Simulation summary

According to r2SCAN+rVV10//rev-vdW-DF2, MoOBr(ads) → MoO(ads) + Br(ads) on tetragonal MoSi2(110) (Mo/Si termination) (remark: the same calculation in rev-vdW-DF2 missed its lab check) has a barrier height from the adsorbed reactant to the transition state of 1.89 eV.
At the DFT-r2SCAN level, Fe on Ta's site in TaN [P-62m] (the lowest of the inequivalent sites, rich limits set by the pure elements or spontaneous vacancies, ignoring other compounds) (remark: not checked against measurements; may not be converged with the cell's size) shows a solution energy of Fe under Ta-rich conditions, relative to bulk Fe of 2.39 eV and a solution energy of Fe under N-rich conditions, relative to bulk Fe of -0.31 eV.
At the DFT-r2SCAN level, an H atom (of a hydroxyl; nearest O at 0.979 and 2.22 Å; its O has Zn at 1.96 Å (which has 4 O), Zn at 2.06 Å (4 O), In at 2.24 Å (5 O)) at interstitial H (charge -1; as a hydroxyl; nearest metals Zn at 2.2 Å, In at 2.3 Å, In at 2.4 Å, In at 2.6 Å and Zn at 2.7 Å) in amorphous InZnO_x (In/Zn = 2/1) (remark: such values missed their lab check, which had only other elements; a learned potential made the glass; it may ionize in a larger cell; metals trap two of the electrons, and in HSE06 such forms are almost never as stable as charge +1; includes a lasting rearrangement of the glass) shows a ²H quadrupole coupling C_Q (eQV_zz/h) of 0.256 MHz and an electric field gradient asymmetry parameter of 0.08.
At the DFT-r2SCAN level, the C vacancy at the Frank partial of interstitial type in C [Fd-3m] (Burgers vector 1/3⟨111⟩, line along ⟨110⟩, fault plane (111), core structure: 5/7 ring, with every atom fourfold, one defect per 10.1 Å of line) shows a lowest-energy site to core center distance (q = 0) of 1.2 Å and an excess Voronoi volume, in the undecorated dislocation core, of the lowest-energy site for defect charge 0 of 9.3 %.
At the DFT-PBEsol level, terbium-doped HfO2, monoclinic P21/c polymorph, 6.25% cation-site substitution, 1.56% of O sites vacant as compensation (cell and ions relaxed to zero stress, single Hf30Tb2O63 SQS cell) (remark: not checked against measurements) shows a smallest pseudocubic lattice constant of 5.135 Å, a pseudocubic lattice parameter b_pc, with a_pc ≤ b_pc ≤ c_pc of 5.186 Å and a longest pseudocubic lattice constant of 5.300 Å.
According to DFT-PBEsol, the band of the bend of OH bonded to Si (mixed with the Si-O stretch of OH bonded to Si; motion of the slab's own bonds; the lower in wavenumber of 2 such; one mode per cell) at the reacting site before the step O-SiMe3* + WF6 → O-WF5* + SiMe3F (earlier: SiMe3(NMe2) binds at O-H and loses NMe2 as HNMe2) on α-cristobalite SiO2(101) slab bearing 4.9 single silanols (≡Si-OH) per square nanometer of surface (simulation cell of 1.6 nm²) (remark: not checked against measurements; rough, from few k-points) has an absolute IR intensity A per cell (E ∥ surface, both directions summed) of 170 km/mol.
At the G0W0@ωB97X-D3(BJ)//ωB97X-D3(BJ) level, gaseous AuMe(N2) (name: (dinitrogen)(methyl)gold) (remark: not checked against measurements) shows an E_B of occupied level 1 (numbered from the HOMO, degenerate levels grouped) of 9.2 eV, an E_B of occupied level 2 (numbered from the HOMO, degenerate levels grouped) of 10.8 eV, an E_B of occupied level 3 (numbered from the HOMO, degenerate levels grouped) of 11.7 eV, an E_B of occupied level 4 (numbered from the HOMO, degenerate levels grouped) of 13.7 eV, an E_B of occupied level 5 (numbered from the HOMO, degenerate levels grouped) of 17.2 eV and an E_B of occupied level 6 (numbered from the HOMO, degenerate levels grouped) of 17.8 eV.
At the r2SCAN on r2SCAN+rVV10 geometries level, the reaction Si-O + HCl → Si-Cl + H-O of one molecule with one Si-O bond in amorphous Hf2Si2O5N2 (at the bond with the lowest transition state found) (remark: barely checked against measurements; a learned potential made the glass; probably about 0.2 eV too low, to judge by coupled cluster on molecules; the search is unsure in glasses with a metal; the molecule may have easier ways to react; the attacked bond doesn't fully break; a higher saddle may lie on the way; includes the molecule's move from another atom, where it may react more easily) shows an activation energy relative to the molecule's lowest-energy state next to the bond of 0.39 eV.
At the G0W0@ωB97X-D3(BJ)//ωB97X-D3(BJ) level, gaseous Si(vinyl)F2 (name: difluoro(vinyl)silicon) (remark: not checked against measurements) shows an E_B of occupied level 7 (numbered from the HOMO, degenerate levels grouped) of 15.7 eV, an E_B of occupied level 8 (numbered from the HOMO, degenerate levels grouped) of 16.2 eV, an E_B of occupied level 9 (numbered from the HOMO, degenerate levels grouped) of 16.7 eV, an E_B of occupied level 10 (numbered from the HOMO, degenerate levels grouped) of 17.2 eV, an E_B of occupied level 11 (numbered from the HOMO, degenerate levels grouped) of 17.5 eV and an E_B of occupied level 12 (numbered from the HOMO, degenerate levels grouped) of 19.0 eV.
According to ωB97M-V/SMD//B3LYP-D4, Ti–O bond cleavage in the titanium silicate cluster model Ti(OH)3–OSi(OH)3 by aqueous H2O2 with the reagent's O–O bond left intact (3 extra explicit H2O, [etchant] = 1 M, incoming ligand coordinates to the metal first) (remark: this method missed its lab check; includes the metal's uptake of water; the metal may hold too few waters; forms with a further bridge, which can be much lower, were left out) has an electronic energy of the Ti–O bond-forming first transition state with respect to the separated reactants of -60.7 kJ/mol, a ΔE_elec(separated reactants → IM1, bond unbroken, new metal-bound group other than H2O) of -70.5 kJ/mol, an electronic energy of the hydrogen-transfer transition state (TS2) referenced to the infinitely separated reactants of -47.1 kJ/mol, an electronic energy change from separated reactants to the second intermediate, in which the metal has gained a ligand other than water and the bond is still intact of -87.1 kJ/mol and a TS3 electronic energy (H transfer, vs. free reactants) of -68.8 kJ/mol.
At the DD-PBE0 on HSE06 geometries level, chromium replacing silicon in sinoite (disilicon dinitride oxide) (charge -1, spin 3/2, about C1 symmetry, nucleus: Si with 1 O at 1.63 Å and 3 N at 1.68 to 1.73 Å, 3.08 Å from the atom with the most spin) shows a site spin magnetisation (Voronoi-cell integration) of 0.006 electrons.
At the DFT-r2SCAN level, an N vacancy with added F near the interface of Si3N4 on the polar faces of GaN (in the GaN, 3.9 Å away from interface 1 with Si3N4, gallium face (0001)) (remark: one site in one model; shallow levels aren't counted) shows a preferred charge state in the p-type limit (Fermi level at the GaN VBM) of 2 e and a stable charge state for the Fermi level at the GaN conduction band minimum of 0.00 e.
According to r2SCAN with HSE06 band edges, lead replacing scandium in bixbyite scandium sesquioxide (8a site, 6-fold coordinated by O, average neighbour distance 2.12 Å, at the chemical potentials giving the lowest formation energy, μ_Pb = -1.39 eV and μ_Sc = -8.01 eV referenced to the elements) (remark: not checked against measurements) has a ΔE_f(q = +1) with the Fermi energy at the VBM of -1.33 eV, a ΔE_f(q = 0) with the Fermi energy at the VBM of 1.70 eV, a ΔE_f(q = -1) with the Fermi energy at the VBM of 4.37 eV and a defect formation enthalpy with the Fermi energy at midgap of 1.51 eV.
According to TASK on r2SCAN geometries, Ge-doped α-Ga2O3 (R-3c) with 3.12% of the Ga sites substituted (1.3×10²¹ cm⁻³) (non-SOC calculation, ordered array of neutral impurities, host at its undoped r2SCAN lattice constants) (remark: not checked against measurements) has a Fermi level position above the conduction band edge of the undoped host in the rigid-band approximation (RBA) at the same electron count of 1.208 eV and a density of states at the Fermi energy for a rigid-band model of the pristine host with equal electron density of 2e+21 per eV per cm³.
At the PBE0-D3(BJ)//ωB97X-D3(BJ) level, the gas-phase reaction of Ta(N(CH3)2)5 with N2H4 to form Ta(N(CH3)2)4(NH2NH) and HN(CH3)2 (remark: the same calculation in ωB97M-V missed its lab check on activation energies) shows an enthalpy of the singlet transition state relative to the separated reactants at 298 K of 18.0 kJ/mol.
At the RPBE//r2SCAN+rVV10 level, the etch step (*Ge)2(*SiCl)SiCl + Cl(g) → (*Ge)2SiCl2 + *SiCl• (Cl• breaking the Si-Si dimer bond; Ge in place of two of the site's Si neighbours) on dimer-reconstructed Si(100)-(2×1) surface with each dimer atom capped by one Cl (cell area 1.18 nm²) (remark: r2SCAN+rVV10 missed its lab check on barriers; its electronic state is in doubt; other bonds change too; semilocal DFT tends to lower or remove radicals' barriers; the etchant has already bound at the start; the path was followed in a higher electronic state; the saddle covers only part of the step; the saddle may be that of another motion) shows a reverse activation energy from an intermediate of 0.35 eV.